{"formula": "Bi6 O16 P2 Ti1", "sg": "No. 5", "xc": "DFT-HSE06", "formation enthalpy [eV/atom]": -1.8}
{"formula": "Mg3NiO4", "sg": "Pm-3m", "xc": "DFT-HSE06", "formation enthalpy [eV/atom]": -2.5}
{"formula": "As2 Hf1 Ni4", "sg": "No. 136", "xc": "DFT-r2SCAN", "formation enthalpy [eV/atom]": -0.5}
{"formula": "Ba1 Ge7 P12", "sg": "No. 148", "xc": "DFT-r2SCAN", "formation enthalpy [eV/atom]": 0.1}